Calculated properties

With HISS, we obtain for Y2InP (R-3m) an electronic DOS in a window of about ±0.2 eV centered on the Fermi energy of 0.344 states/eV per atom and an average v_F of 6.842 10⁵ m/s.
Calculations on the (11-20) surface of SrCuGe (P-6m2) (8.3 Å film) with r2SCAN+D3(BJ)+SOC yield an electronic DOS in a window of about ±0.2 eV centered on the Fermi energy of 0.826 states/eV per atom.
With SG4, we obtain for the La3Pd2CuIn3 (10-10) surface (P-62m) (d_slab = 6.6 Å) an electronic DOS in a window of about ±0.2 eV centered on the Fermi energy of 0.743 states/eV per atom.
Calculations on the ZrCuSi2 (100) surface (P4/nmm) (d_slab = 5.5 Å) with LDA yield an electronic DOS in a window of about ±0.2 eV centered on the Fermi energy of 0.551 states/eV per atom.
Calculations on MgSc4Zr (P4/mmm) with r2SCAN-L yield an electronic DOS in a window of about ±0.2 eV centered on the Fermi energy of 1.480 states/eV per atom.
Calculations on the Sc3Ni2Ga (110) surface (P4/mmm) (d_slab = 11.2 Å) with LDA yield an electronic DOS in a window of about ±0.2 eV centered on the Fermi energy of 0.778 states/eV per atom.
Calculations on CsVSSe2 (P-1) with SOGGA yield an electronic DOS in a window of about ±0.2 eV centered on the Fermi energy of 0.267 states/eV per atom, a near-E_F spin polarization of -18.02 % and a maximum spin magnetic moment on a single atom of 0.863 μB.
Calculations on RhPt4Al5 (P4/m) with LDA yield an electronic DOS in a window of about ±0.2 eV centered on the Fermi energy of 0.348 states/eV per atom.
With GGA-PBEsol, we obtain for a (100)-oriented film of RuIn3 (approximately 7 Å thick) an electronic DOS in a window of about ±0.2 eV centered on the Fermi energy of 0.536 states/eV per atom.
Calculations on the Ta3Mo2 (110) surface (I4/mmm) (d_slab = 4.5 Å) with N12 (remark: doubtful) yield an electronic DOS in a window of about ±0.2 eV centered on the Fermi energy of 1.196 states/eV per atom.
Calculations on the (101) surface of Nb5VW4 (P4/mmm) (9.4 Å film) with r²SCAN yield an electronic DOS in a window of about ±0.2 eV centered on the Fermi energy of 0.947 states/eV per atom.
Calculations on the Nb2Ru6B (111) surface (Fm-3m) (d_slab = 9.1 Å) with GGA-PBEsol yield an electronic DOS in a window of about ±0.2 eV centered on the Fermi energy of 1.093 states/eV per atom.
With GGA-PBEsol, we obtain for the Hf2Zn2Ga (110) surface (Cmmm) (d_slab = 4.0 Å) an electronic DOS in a window of about ±0.2 eV centered on the Fermi energy of 1.105 states/eV per atom.
With r2SCAN+D4, we obtain for the (010) surface of Ag5Al (Cmmm) (6.0 Å film) an electronic DOS in a window of about ±0.2 eV centered on the Fermi energy of 0.359 states/eV per atom.
Calculations on a (010)-oriented film of Co5Pt6Cu (~11 Å thick ({110} of the parent tetragonal lattice), outermost Co replaced by Ir) with r²SCAN (remark: doubtful) yield an electronic DOS in a window of about ±0.2 eV centered on the Fermi energy of 0.929 states/eV per atom, a near-E_F spin polarization of -10.59 % and a maximum spin magnetic moment on a single atom of 2.231 μB.
Calculations on the Nb5In (110) surface (P4/mmm) (d_slab = 4.8 Å) with HSE06 yield an electronic DOS in a window of about ±0.2 eV centered on the Fermi energy of 1.114 states/eV per atom.
Calculations on CoNi2Zn (R-3m) with GGA-PBEsol yield an electronic DOS in a window of about ±0.2 eV centered on the Fermi energy of 1.055 states/eV per atom, an average v_F of 2.971 10⁵ m/s, a near-E_F spin polarization of -55.94 % and a maximum spin magnetic moment on a single atom of 1.626 μB.
With r2SCAN+rVV10, we obtain for the MnPt2Cu6 (001) surface (C2/m) (d_slab = 11.1 Å) (remark: not the ground state) an electronic DOS in a window of about ±0.2 eV centered on the Fermi energy of 0.297 states/eV per atom, a near-E_F spin polarization of -6.34 % and a maximum spin magnetic moment on a single atom of 3.996 μB.
With HSE06, we obtain for the ZrCu2Ga (110) surface (Fm-3m) (d_slab = 8.7 Å) an electronic DOS in a window of about ±0.2 eV centered on the Fermi energy of 0.300 states/eV per atom.
Calculations on the Hf2Mn3Ge (10-10) surface (P63/mmc) (d_slab = 8.5 Å) with HISS yield an electronic DOS in a window of about ±0.2 eV centered on the Fermi energy of 0.442 states/eV per atom, a near-E_F spin polarization of -45.70 % and a maximum spin magnetic moment on a single atom of 4.256 μB.
Calculations on the Ag3In (100) surface (Pmmn) (d_slab = 4.7 Å) with GGA-PBEsol yield an electronic DOS in a window of about ±0.2 eV centered on the Fermi energy of 0.440 states/eV per atom.
Calculations on the (0001) surface of TaRu3 (P63/mmc) (6.5 Å film) with r2SCAN+D3(BJ)-ATM yield an electronic DOS in a window of about ±0.2 eV centered on the Fermi energy of 1.097 states/eV per atom.
With HISS, we obtain for a (110)-oriented film of LaPt (thickness ≈ 13 Å, Sc substituted for the outermost La) an electronic DOS in a window of about ±0.2 eV centered on the Fermi energy of 0.456 states/eV per atom.
With TM, we obtain for the LaAgZn2 (110) surface (Fm-3m) (d_slab = 7.2 Å) an electronic DOS in a window of about ±0.2 eV centered on the Fermi energy of 0.871 states/eV per atom.
With rMS-RPBEl, we obtain for the V3AgS6 (11-20) surface (R-3) (d_slab = 10.9 Å) (remark: doubtful: the cells may differ in a second way, such as a distortion that only some of them made, so their differences needn't come from the stated change) an electronic DOS in a window of about ±0.2 eV centered on the Fermi energy of 0.405 states/eV per atom.
Calculations on the Pt7Pd2 (0001) surface (P-31m) (d_slab = 6.8 Å) with HISS yield an electronic DOS in a window of about ±0.2 eV centered on the Fermi energy of 0.684 states/eV per atom.
Calculations on a (010)-oriented film of Ir2Pt (approximately 12 Å thick) with HSE06 yield an electronic DOS in a window of about ±0.2 eV centered on the Fermi energy of 0.743 states/eV per atom.
Calculations on PtPdZn4 (C2/m) with N12 yield an electronic DOS in a window of about ±0.2 eV centered on the Fermi energy of 0.288 states/eV per atom.
With HSE06, we obtain for the (101) surface of Sc3AuIn2 (P4/mmm) (12.7 Å film) an electronic DOS in a window of about ±0.2 eV centered on the Fermi energy of 0.464 states/eV per atom.
With LDA, we obtain for a (001) film of Fe4Al3 (about 10 Å thick ({100} on the underlying cubic axes), with Ga for the outermost Al) an electronic DOS in a window of about ±0.2 eV centered on the Fermi energy of 0.788 states/eV per atom, a near-E_F spin polarization of -9.89 % and a maximum spin magnetic moment on a single atom of 1.984 μB.
Calculations on the HfZrAg (110) surface (P4/mmm) (d_slab = 6.8 Å) with GGA-PBEsol yield an electronic DOS in a window of about ±0.2 eV centered on the Fermi energy of 1.519 states/eV per atom.
With GGA-PBEsol, we obtain for the ordered TiTa0.5Nb0.5N2 (100) surface (I4/mmm) (d_slab = 8.6 Å) an electronic DOS in a window of about ±0.2 eV centered on the Fermi energy of 0.485 states/eV per atom.